Simulation summary

CsCdP3O9 in Pnma, cadmium self-interstitial, optimal growth conditions for forming the defect
functional: r2SCAN with HSE06 band edges
remark: further charges may be stable
midgap formation energy: 1.85 eV

Sr7GeN6 in Pbcn, C on N's site, site 8d at 0.04 0.4 0.36
functional: r2SCAN with HSE06 band edges
E_ZPL (hole capture, initial charge -1): 1.48 eV
reorganization energy for hole capture by the q = -1 defect: 0.46 eV
mean phonon energy Eph for capture of a hole by the -1 charge state: 45 meV
Huang–Rhys factor (lower bound) for hole capture in the -1 charge state: 10.2
classical nonradiative hole-trapping barrier (defect charge -1 before capture): 0.57 eV
photoluminescence peak energy for radiative recombination of a valence-band hole with the defect in charge state -1: 1.02 eV

Sr4Se3S in P4/mmm, sulfur self-interstitial, optimal growth conditions for forming the defect
functional: r2SCAN+rVV10 with HSE06 band edges
midgap formation energy: 1.20 eV

anatase titanium dioxide, hydrogen interstitial migration, singly positive
functional: HSE06
remark: this method missed its lab check
migration energy within the (0 0 1) plane: 0.49 eV

Ga4As3P in P-43m, silicon replacing gallium, optimal growth conditions for forming the defect
functional: r2SCAN with HSE06 band edges
formation energy at the VBM for charge state +1: -0.42 eV
formation energy at the VBM for charge state 0: 1.24 eV
formation energy at the VBM for charge state -1: 3.42 eV

Mg2TiO4 (magnesium orthotitanate) in P4_122, (100) facet, terminated by half a plane of O, with Mg3TiO4, 2 O and 2 Ti beneath, from the bulk band edges
functional: HSE06
E_vac − E_VBM: 8.01 eV

HfZr3O in Pm-3m, (111) facet, terminated by half a plane of O, with HfZr3 beneath
functional: r2SCAN
E_surf: 1.87 J m⁻²

ScHBrCl in P6_3mc
functional: r2SCAN+rVV10
layer-to-layer distance in the crystal: 6.68 Å
min. interlayer contact length: 3.75 Å

CaAuSn in F-43m, gold interstitial migration, path: the easiest
functional: r2SCAN on a learned potential's paths
barrier height for migration: 1.22 eV

Ca3MgO4 in Cmmm, aluminum replacing magnesium, optimal growth conditions for forming the defect
functional: r2SCAN with HSE06 band edges
midgap formation energy: -0.18 eV

RbNa2TmF6 in R3, fluorine self-interstitial, optimal growth conditions for forming the defect
functional: r2SCAN with HSE06 band edges
midgap formation energy: -0.84 eV

MnFe4B2P in I4/mcm, (110) facet, terminated by half a plane of Fe, with Mn2P2 beneath and, on the other side, terminated by half a plane of Fe, with B beneath
functional: r2SCAN
average surface energy of the two slab faces: 2.28 J m⁻²
isotropic part of the mean tensile surface stress: 3.3 N/m

4H-SiC in P63mc, Be on Si's site next to interstitial H
functional: HSE06
acceptor level (0/−) above Ev: 0.23 eV
acceptor level (0/−) below Ec: 2.91 eV

AgCuHgSiSe4 in I-4, (103) facet, Se-terminated, with Si beneath, from the bulk band edges
functional: r2SCAN
E_vac − E_VBM: 5.32 eV

BaCuAgSb2 in P4/nmm, (112) facet, Cu-terminated, with Sb beneath
functional: r2SCAN+rVV10
E_vac − EF: 4.05 eV

Sr3In2P4 in Pnnm, dysprosium replacing strontium, 2a site, fractional coordinates 0, 0, 0, growth limit where the defect forms most readily
functional: r2SCAN+rVV10 with HSE06 band edges
formation energy at the VBM for charge state +1: -0.23 eV
formation energy at the VBM for charge state 0: 1.09 eV